Computed values

1. α-cristobalite SiO2(101) with 4.9 single silanols per nm², band of the C-H stretch of CH3 bonded to N (the lower in wavenumber of 2 such; 4 modes per cell) at the reacting site after the step O-SiMe3* + Sn(NMe2)4 → O-Sn(NMe2)3* + SiMe3(NMe2) (earlier: SiMe3(NMe2) binds at O-H and loses NMe2 as HNMe2), 1.6 nm² cell: rev-vdW-DF2 (remark: such values missed their lab check in r2SCAN+rVV10; the product may have lower forms) intensity-weighted centroid of the harmonic frequencies 2860 cm⁻¹